DFT results

Formula	Space group	System	Method	Remark	Result
tetragonal At4Ca4ClF3	#121	-	r²SCAN+D3(BJ)-ATM	-	formation energy from the elements -2.8 eV per atom
hexagonal Al6Ga2Mn	#189	-	hybrid DFT (HSE06)	doubtful	DOS near EF (about ±0.2 eV) 0.232 states/eV per atom
orthorhombic Sc2Se4Ti	#65	at the lattice parameters of Sc2HfSe4	DFT (PBEsol)	-	DOS near EF (about ±0.2 eV) 0.623 states/eV per atom; spin polarization around the Fermi energy 38.70 %; largest local magnetic moment (spin contribution) 0.621 μ_B
tetragonal As2CuSc3Te2	#115	-	DFT (r2SCAN)	-	average volume per atom 29 A^3/atom